Simulation summary

When an O atom (bonded to 1 In and 2 Ga; 3.89 Å from the defect) at interstitial H (charge +1; as a hydroxyl; nearest metals Ga at 2.5 Å, In at 2.6 Å, In at 2.8 Å, Zn at 2.8 Å and Ga at 2.8 Å) in amorphous form of InGaZnO4 is calculated with LAK on r2SCAN geometries (remark: such values missed their lab check; a learned potential made the glass), the ¹⁷O quadrupole coupling C_Q (eQV_zz/h) is 4.58 MHz.